B6NP5 [Pmm2], +3% biaxial strain in the (001) plane, other dimensions held | DFT-r2SCAN | CBM effective mass 0.37 m0
monoclinic C₃H₉Br₂IO [C2/c, #15] | BEEF-vdW (remark: doubtful: the k-points may have missed a band edge, or a crossing of bands) | CBM effective mass 1.82 m0
monoclinic AsK₃P₂ [C2/c, #15], +1.6% [100] uniaxial strain, lateral dimensions fixed | DFT (LDA) | CBM effective mass 1.17 m0
rhombohedral AlB₂Ga₂N₅ [R3m, #160] | DFT-r2SCAN | CBM effective mass 0.42 m0